| Compound | Space group | Method | Result |
|---|---|---|---|
| RhSi2Sr | R-3m | r2SCAN | minimum Rh–Si interatomic distance 2.44 angstrom; minimum Sr–Si interatomic distance 3.19 angstrom |
| NbRu4V3 | P4/mmm | r2SCAN | minimum V–Ru interatomic distance 2.48 angstrom; minimum Nb–Ru interatomic distance 2.89 angstrom |
| AgMg4Sc3 | P4/mmm | r2SCAN | minimum Mg–Ag interatomic distance 2.91 angstrom; minimum Sc–Mg interatomic distance 3.08 angstrom |
| Li2S3Ti | C2/m | r2SCAN | minimum Ti–S interatomic distance 2.43 angstrom; minimum Li–S interatomic distance 2.51 angstrom |
| Au2CuIn2MgY3 | Amm2 | r2SCAN | minimum Mg–Cu interatomic distance 2.68 angstrom; minimum Cu–In interatomic distance 2.70 angstrom; minimum Mg–Au interatomic distance 2.90 angstrom; minimum Y–Au interatomic distance 3.01 angstrom |
| La5Ni2Te | I4/mcm | r2SCAN | minimum La–Ni interatomic distance 2.86 angstrom; minimum La–Te interatomic distance 3.44 angstrom |
| CoV3Zr2 | Amm2 | r2SCAN | minimum V–Co interatomic distance 2.40 angstrom; shortest V–V bond length 2.51 angstrom; minimum Zr–V interatomic distance 2.83 angstrom; minimum Zr–Co interatomic distance 2.90 angstrom |
| Er2Ni2Sn | P4/mbm | r2SCAN | shortest Ni–Ni bond length 2.47 angstrom; minimum Er–Ni interatomic distance 2.78 angstrom; minimum Ni–Sn interatomic distance 2.89 angstrom |
| AuBa2CuSb2 | P-6m2 | r2SCAN+rVV10 | minimum Au–Sb interatomic distance 2.71 angstrom; minimum Cu–Sb interatomic distance 2.71 angstrom; minimum Ba–Cu interatomic distance 3.58 angstrom |
| ScTaNb2C4 | P2/m | r2SCAN | minimum Nb–C interatomic distance 2.22 angstrom; minimum Ta–C interatomic distance 2.24 angstrom; minimum Sc–C interatomic distance 2.27 angstrom |
| MTT-type zeolite silica | Pmmn | r2SCAN | minimum Si–O interatomic distance 1.60 angstrom |
| Al2BaMgZn | Imm2 | r2SCAN | minimum Zn–Al interatomic distance 2.68 angstrom; minimum Mg–Zn interatomic distance 2.75 angstrom; shortest Al–Al bond length 2.77 angstrom; minimum Ba–Zn interatomic distance 3.50 angstrom |
| Cl6KMnPu | P-31c | r2SCAN+U+rVV10 | minimum Mn–Cl interatomic distance 2.55 angstrom; minimum Pu–Cl interatomic distance 2.73 angstrom; minimum K–Cl interatomic distance 3.08 angstrom |
| Co7NiSi16 | Fm-3m | r2SCAN | minimum Co–Si interatomic distance 2.30 angstrom; minimum Ni–Si interatomic distance 2.33 angstrom |
| ordered CsPbI2.5Br0.5 | Amm2 | r2SCAN+rVV10 | minimum Pb–Br interatomic distance 2.97 angstrom; minimum Pb–I interatomic distance 3.17 angstrom; minimum Cs–Br interatomic distance 3.73 angstrom; minimum Cs–I interatomic distance 3.89 angstrom |
| C6H4N10S2Zn | C2/c | r2SCAN+rVV10 | minimum C–H interatomic distance 1.08 angstrom; minimum C–N interatomic distance 1.18 angstrom; shortest N–N bond length 1.24 angstrom; minimum C–S interatomic distance 1.61 angstrom; minimum Zn–N interatomic distance 1.91 angstrom |
| Ce2Cs3Se6Tl | C2/m | r2SCAN+rVV10 | minimum Ce–Se interatomic distance 2.87 angstrom; minimum Tl–Se interatomic distance 3.20 angstrom; minimum Cs–Se interatomic distance 3.44 angstrom |
| CaFe5O7 | P2_1/m | r2SCAN+U | minimum Fe–O interatomic distance 1.90 angstrom; minimum Ca–O interatomic distance 2.23 angstrom |
| Co2NbTi | P4/mmm | r2SCAN | minimum Ti–Co interatomic distance 2.59 angstrom; minimum Nb–Co interatomic distance 2.67 angstrom |
| BIrPt | Fdd2 | r2SCAN | minimum Ir–B interatomic distance 2.14 angstrom; minimum Pt–B interatomic distance 2.28 angstrom |
| AsBaMoO6 | P312 | r2SCAN+U | minimum As–O interatomic distance 1.84 angstrom; minimum Mo–O interatomic distance 1.97 angstrom; minimum Ba–O interatomic distance 2.72 angstrom |
| MgTi2Ni2 | P4/mbm | r2SCAN | minimum Ti–Ni interatomic distance 2.53 angstrom; minimum Mg–Ni interatomic distance 2.77 angstrom |
| Nb4Pt3Rh | C2/m | r2SCAN | shortest Nb–Nb bond length 2.79 angstrom; shortest Pt–Pt bond length 2.81 angstrom; minimum Rh–Pt interatomic distance 2.81 angstrom |
| La4BiTe2S | P2/m | r2SCAN+rVV10 | minimum La–S interatomic distance 3.00 angstrom; minimum La–Bi interatomic distance 3.19 angstrom; minimum La–Te interatomic distance 3.19 angstrom |